Calculated properties

pristine α-Al2O3(1-102), etch step CF3I(g) → CF3 (on 1 Al and 1 O) + I (on 2 Al) (CF3I breaking its C-I bond), supercell cross-section 1.22 nm²
functional: r²SCAN+rVV10
remark: charges from the smooth valence density
total Bader charge of the atoms that came from the gas (at the transition state): -0.37 e
total Bader charge of the atoms that came from the gas (with the products adsorbed): -0.24 e